Within PBE, PbInTe2 (R-3m, no. 166) is found to have a density of 7.22 g/cm³, an energy above competing phases of 58 meV/atom, a cohesive energy of 2.84 eV/atom and a states at Fermi level of 0.53 per eV per atom. Be(CN)2 (P-43m, no. 215) was studied in a learned potential, Reuss's bound at 300 K, on a structure that the potential relaxed and DFT didn't, where its Reuss bulk modulus at 300 K by a learned potential equals 62.7 GPa. Cs4TeS5 (P1, no. 1) was studied in r²SCAN, where its magnetic moment equals 0.00 μB per atom. BaCaSi (P4/nmm, no. 129) was studied in HSE06, where its calculated band gap equals 0.46 eV. Within r²SCAN, CsTlWO4 (C2/m, no. 12) is found to have a formation energy of -2.06 eV per atom. Li3TbBi2 (P-3m1) was studied in PBEsol, where its mean linear thermal expansion at 300 K in the full quasi-harmonic approximation by PBEsol equals 23.9 10⁻⁶/K and its adiabatic warming under pressure at 300 K by PBEsol equals 11.1 K/GPa. RaSr2Ca (R-3m, no. 166) was studied in PBEsol, where its volume equals 52.0 Å³ per atom. Within PBEsol, Li2Mg2In (R-3m, no. 166) is found to have a volume of 20.0 Å³ per atom.